Computed values

Compound; Space group; Method; Remark; Formation energy [eV/atom]; measured
CuPt-ordered In2AsSb; -; DFT-PBE; -; -0.2; -
SrSnN2; P4/nmm; DFT-PBEsol; doubtful: it includes the strain energy of another functional's geometry; -0.4; -
Li3Ag3F5Br; P3m1; DFT (LDA); -; -2.0; -
AgGaTe2; R3m; MACE-MPA-0 (machine-learned potential); -; -0.2; AgGaTe2 (I-42d): formation enthalpy = -119.6 kJ/mol (298 K, EMF)
LaIrGe; I4_1md; DFT-PBEsol; doubtful: it includes the strain energy of another functional's geometry; -0.7; -
BaFe2HfO6; P4/mmm; DFT (r2SCAN); doubtful: it includes the strain energy of another functional's geometry; -2.2; -
Zr3TaC4; Pm-3m; PET-OMat-S (machine-learned potential); -; -0.9; -
Mg4YMn; Cmcm; DFT-PBE; -; 0.1; -
Hf4AlN3; P6_3/mmc; DFT-PBE; -; -1.4; -
TiSTe; P3m1; r²SCAN+rVV10; doubtful: it includes the strain energy of another functional's geometry; -1.2; -
WMoC; I-4m2; DFT-PBE; doubtful: it includes the strain energy of another functional's geometry; -0.1; -
WMoNbO9; P4mm; DFT-PBEsol; -; -2.1; -